Calculated properties

DFT (r2SCAN) predicts that an N vacancy with added H near the interface of Si₃N₄ on the polar faces of Al₀.₂₅Ga₀.₇₅N (within amorphous Si₃N₄, 1.2 Å from interface 1 (Al₀.₂₅Ga₀.₇₅N (0001), metal face, against Si₃N₄)) (remark: one site in one model; the passivant doesn't stay bonded at the defect; its depth differs with its charge; not checked against measurements) has a hydrogen binding energy relative to the interstitial 5.7 Å inside amorphous Si₃N₄, with the Fermi level at the Al₀.₂₅Ga₀.₇₅N valence band maximum (positive if bound) of -0.63 eV and a binding energy of H referenced to interstitial H (5.7 Å into the amorphous Si₃N₄), Fermi energy at mid-gap of Al₀.₂₅Ga₀.₇₅N, positive = bound of 0.16 eV.